Within HISS, an As dangling bond (backed by two Ga and one As) with added F near the interface of Al2O3 on As-terminated GaAs(001) (depth 1.2 Å in GaAs from interface 2, between its lower As-terminated (001) face and Al2O3) (remark: one site in one model; a lower structure may be missing; the passivant doesn't stay bonded at the defect; the defect moves or rebonds away from this site; its depth differs with its charge; the same calculation in HSE06 missed its lab check) is found to have an E_t − E_v (0/-2), GaAs of 0.41 eV.
an As vacancy near the pseudomorphic Al0.25Ga0.75As/GaAs(001) interface (d_int = 2.1 Å in Al0.25Ga0.75As (interface #1), 1NN shell: 1 Al, 3 Ga) was studied in TASK (remark: one site in one model; a metastable level in HSE06; the same calculation in HSE06 missed its lab check), where its E_t − E_v (+1/0), GaAs equals 0.60 eV.
Within HISS, an As vacancy near the interface of HfO2 on GaAs(110) (5.0 Å into the GaAs from interface 1, the upper (110) face of GaAs against HfO2, at a site bonded to 4 Ga) (remark: one site in one model; one charge is only metastable; the same calculation in HSE06 missed its lab check) is found to have an E_t − E_v (+2/+1), GaAs of -0.01 eV.